La2Au2Al(100) surface (P4/mbm, tetragonal), 11.8 Å thick film by vdW-DF3-opt1 -> density of states within about 0.2 eV of the Fermi energy 0.732 states/eV per atom
YRu2GeSi, film, in (100) orientation,, ≈8 Å thick, Ru → Fe substitution at the outermost Ru sites by SOGGA -> density of states within about 0.2 eV of the Fermi energy 0.800 states/eV per atom, near-E_F spin polarization -29.72 %, largest single-site spin moment (m_max) 2.228 μ_B
NbSiSb (P4/nmm, tetragonal) by r²SCAN+SOC -> density of states within about 0.2 eV of the Fermi energy 0.157 states/eV per atom
CoPtNi2(100) surface (I-4m2, tetragonal), 5.4 Å thick film by DFT-PBEsol -> density of states within about 0.2 eV of the Fermi energy 1.486 states/eV per atom, near-E_F spin polarization -67.69 %, largest single-site spin moment (m_max) 2.022 μ_B
CaY2O2(100) surface (I4/mmm, tetragonal), 3.9 Å thick film by r²SCAN+D3(BJ) (remark: doubtful) -> density of states within about 0.2 eV of the Fermi energy 0.858 states/eV per atom
HfNb2Mo(110) surface (P4/mmm, tetragonal), 6.8 Å thick film by DFT-PBEsol -> density of states within about 0.2 eV of the Fermi energy 1.196 states/eV per atom
MgHfNiCu (F-43m, cubic) by DFT-HSE06 -> density of states within about 0.2 eV of the Fermi energy 0.551 states/eV per atom, average band velocity magnitude at E_F 5.534 10⁵ m/s
Ag3Sn (P63/mmc) by WC -> density of states within about 0.2 eV of the Fermi energy 0.260 states/eV per atom
β′-TiNi2Al(110) surface, 4.1 Å thick film by r²SCAN+rVV10 -> density of states within about 0.2 eV of the Fermi energy 1.019 states/eV per atom
RuCuAl3(110) surface (I4mm, tetragonal), 8.8 Å thick film by DFT (LDA) (remark: doubtful) -> density of states within about 0.2 eV of the Fermi energy 0.390 states/eV per atom
RuIr5Ga4(101) surface (P4/mmm, tetragonal), 11.2 Å thick film by DFT-PBEsol -> density of states within about 0.2 eV of the Fermi energy 0.627 states/eV per atom
YAg8 (I4/mmm, tetragonal) by r²SCAN+D3(BJ) -> density of states within about 0.2 eV of the Fermi energy 0.395 states/eV per atom